Within SOGGA11, Se incorporated on the P sublattice (Se_P) in rhombohedral La8P3NS3 in R-3m, no. 166 (site fraction 1/6) is found to have a N(E) within ~0.4 eV of E_F of 0.612 states/eV per atom.

Within MVS, a neutral Pt-on-Bi antisite defect (Pt_Bi) in tetragonal Pt5InBi in P4/mmm, no. 123 (28-site supercell) is found to have a N(E) within ~0.4 eV of E_F of 0.540 states/eV per atom.

the (010) monoclinic Hf2PdSi2 surface in C2/m, no. 12 (film thickness 7.8 Å) was studied in DFT (r2SCAN), where its N(E) within ~0.2 eV of E_F equals 0.605 states/eV per atom.

tetragonal Ta2Pd9Zn in P4/mmm, no. 123 was studied in BEEF-vdW (remark: doubtful), where its N(E) within ~0.4 eV of E_F equals 0.608 states/eV per atom.

orthorhombic Pd3Au4 in Immm, no. 71 was studied in MACE-MPA-0 (machine-learned potential), where its G_VRH equals 37.83 GPa, its isotropic Young's modulus in the Voigt–Reuss–Hill (VRH) scheme equals 104.2 GPa, its Voigt-Reuss-Hill Poisson ratio ν_VRH equals 0.378, its longitudinal sound velocity v_l (polycrystalline) equals 3.518 km s⁻¹, its polycrystalline shear wave velocity equals 1.559 km s⁻¹ and its θ_D from the mean sound velocity equals 204.2 K.

Within optPBE-vdW, monoclinic Na2OsRuF12 in C2, no. 5 (remark: doubtful: it includes the strain energy of another functional's geometry) is found to have a formation energy of -2.21 eV/atom.

the (010) orthorhombic NbV2W3Mo6 surface in Cmmm, no. 65 (film thickness 4.7 Å) was studied in hybrid DFT (HSE06), where its E_vac − E_F equals 3.84 eV.

Within hybrid DFT (HSE06), the (010) monoclinic Cd5STe4 surface in Cm, no. 8 (film thickness 4.5 Å) is found to have a CBM depth below vacuum of 3.19 eV.

Within hybrid DFT (HSE06), O incorporated on the F sublattice (O_F) (site 1 of 3) in monoclinic ZnVF5 in C2/c, no. 15 (5% O doping) is found to have an a of 8.525 Å, a lattice parameter b of 6.180 Å, a unit cell dimension c of 7.480 Å, a mean dopant-site bond length (CN = 3) of 2.008 Å and a ΔV/V (per-atom volumes) of -0.777 %.

Within DFT (PBEsol), a neutral Ti-on-Ga antisite defect (Ti_Ga) (next to 8 Ga and 4 Ti) in tetragonal TiNbGa6 in P4/mmm, no. 123 (32-site supercell) is found to have a N(E) within ~0.4 eV of E_F of 0.329 states/eV per atom.

Within DFT (r2SCAN), orthorhombic MnFe2Co8Ni in Cmm2, no. 35 is found to have an a of 3.548 Å, a lattice parameter b of 10.73 Å and a unit cell dimension c of 7.072 Å.

The (11-20) surface of CaAlAsO in P63mc (9.7 Å film) was studied in hybrid DFT (HSE06), where its E_surf equals 0.82 J m-2.

The neutral Ba self-interstitial (Ba_i) in tetragonal Ba2Au3Sn4Bi in P-4m2, no. 115 (30-site supercell) was studied in DFT (r2SCAN), where its N(E) within ~0.4 eV of E_F equals 0.373 states/eV per atom.

The (010) surface of Ga2PSb in Cm (4.1 Å film) was studied in DFT (PBEsol), where its theoretical band gap equals 1.36 eV.

the (100) tetragonal SrAg2Al2 surface in I4/mmm, no. 139 (film thickness 8.7 Å) was studied in DFT (LDA) (remark: doubtful: it includes the strain energy of another functional's geometry), where its E_surf equals 1.06 J m-2.

In4SeS3 in P1 was studied in rev-vdW-DF2, where its formation energy equals -0.57 eV/atom.

Within OFR2, a neutral Ir vacancy in Ir3In7 in Im-3m (40-atom cell, Ir-rich) (remark: doubtful: it includes the strain energy of another functional's geometry) is found to have an E_f of 0.69 eV.

the (010) monoclinic scandium(III) sulfide surface in C2/c, no. 15 (film thickness 10.8 Å) was studied in hybrid DFT (HSE06), where its IP equals 6.52 eV.

Within DFT (r2SCAN), the (010) orthorhombic Ba3MgGe2 surface in Ibam, no. 72 (film thickness 7.7 Å) is found to have an E_surf of 0.43 J m-2.

the (110) pyrite-type zinc peroxide surface (film thickness 8.6 Å) was studied in hybrid DFT (HSE06), where its theoretical min. direct gap equals 3.287 eV.

the (010) monoclinic La2PtGa surface in P2_1/m, no. 11 (film thickness 13.0 Å) was studied in DFT (r2SCAN), where its E_surf equals 0.95 J m-2.

Within DFT (PBEsol), monoclinic MgPb3S3Se in Cm, no. 8 is found to have an electron effective mass of 0.23 m0.

Within PBEsol+SOC, hexagonal Pu2Ir3Rh3B4 in P6/mmm, no. 191 is found to have a N(E) within ~0.4 eV of E_F of 0.853 states/eV per atom, a largest local spin magnetic moment μ_spin of 4.792 μ_B and a magnitude of the largest atomic orbital magnetic moment of 3.039 μ_B.

A neutral S-on-Se antisite defect (S_Se) (site 2 of 5) in a sheet of Hf2TaSSe5 (27-site supercell) was studied in BEEF-vdW (remark: doubtful), where its N(E) within ~0.4 eV of E_F equals 0.395 states/eV per atom.

orthorhombic Rh5Si3 in Pbam, no. 55 was studied in DFT (r2SCAN), where its atomic volume equals 13.2 Å^3/atom.

Within PBEsol+D3(BJ), Sn2GeSi3N8 in Cm is found to have a theoretical maximum gap around the Fermi energy of 1.751 eV and a theoretical energy of the lowest unoccupied state relative to the highest occupied state of 1.751 eV.

Within r2SCAN+rVV10, P substituting for O (next to 1 W) in wolframite-type MgWO4 in P2/c (1 in 16) (remark: doubtful: it includes the strain energy of another functional's geometry) is found to have a substitution energy E_sub of 7.54 eV.

Within mTASK, a neutral Y-on-Nb antisite defect (Y_Nb) in tetragonal YNbAsO in P4/nmm, no. 129 (32-site supercell) is found to have a N(E) within ~0.4 eV of E_F of 0.347 states/eV per atom.

Within DFT (r2SCAN), the (100) surface of BaRhIrSn2 in P4/nmm (9.2 Å film) is found to have an E_surf of 0.90 J m-2.

Bi substituting for Hg in Ag2HgSnSe2Te2 in Fmm2 (1 in 4) was studied in DFT (PBEsol), where its substitution energy E_sub equals 0.44 eV.

A film, in (100) orientation, of gallium antimonide (~14 Å thick, outermost Sb replaced by As) was studied in DFT (PBEsol), where its N(E) within ~0.2 eV of E_F equals 0.361 states/eV per atom.

Within DFT (LDA), Si6Ge5S in Pm (middle pair) (remark: doubtful: it includes the strain energy of another functional's geometry) is found to have a defect pairing energy (negative when pairing is favourable) of -0.135 eV.